r2SCAN+rVV10 run on YMgI5 in #87 finished: net magnetic moment = 0.00 μB/atom
HSE run on Cs2LaGaS4 in #5 finished: net magnetic moment = 0.00 μB/atom
r2SCAN+rVV10 run on RbAuB4N4 in #25 finished: net magnetic moment = 0.00 μB/atom
r²SCAN run on Rh2InSi in #59 finished: net magnetic moment = 0.00 μB/atom
r²SCAN run on YSnSbO6 in #163 finished: net magnetic moment = 0.00 μB/atom
r²SCAN run on NiCuSb2 in #164 finished: net magnetic moment = 0.00 μB/atom
r²SCAN run on EuSiF in R-3m (remark: the magnetic order is undecided) finished: net magnetic moment = 0.00 μB/atom
r²SCAN run on NaInS2 in #166 finished: net magnetic moment = 0.00 μB/atom
r2SCAN+D4 run on LuOF in #129 finished: net magnetic moment = 0.00 μB/atom
r2SCAN+rVV10 run on Tl3SbO4 in #13 finished: net magnetic moment = 0.00 μB/atom
r2SCAN+rVV10 run on Cu2MgGeTe4 in #82 finished: net magnetic moment = 0.00 μB/atom
r2SCAN+D4 run on BiAlO3 in R-3 finished: net magnetic moment = 0.00 μB/atom
r²SCAN run on Er2Ni2I in #65 (remark: 4f moments left out) finished: net magnetic moment = 0.00 μB/atom
r²SCAN run on CsLiWO4 in P31c finished: net magnetic moment = 0.00 μB/atom
r²SCAN run on CrB-type LaGa finished: net magnetic moment = 0.04 μB/atom
r2SCAN+rVV10 run on Ti3Al2N2 in #166 finished: net magnetic moment = 0.00 μB/atom
r²SCAN run on C11b ReSi2 finished: net magnetic moment = 0.00 μB/atom
r2SCAN+rVV10 run on Cu(NH3)Cl in #199 finished: net magnetic moment = 0.00 μB/atom
r²SCAN run on DyBe2Si2 in #139 (remark: 4f moments left out) finished: net magnetic moment = 0.00 μB/atom
GGA-PBE run on Cs2Pa6As9 in #162 finished: net magnetic moment = 0.00 μB/atom
r²SCAN run on Nb3NiSi3 in #71 finished: net magnetic moment = 0.00 μB/atom
r²SCAN run on W3B2 in #65 finished: net magnetic moment = 0.00 μB/atom
r²SCAN run on CoGe in Pnma finished: net magnetic moment = 0.00 μB/atom
r2SCAN+rVV10 run on BaSrPdBi in F-43m finished: net magnetic moment = 0.00 μB/atom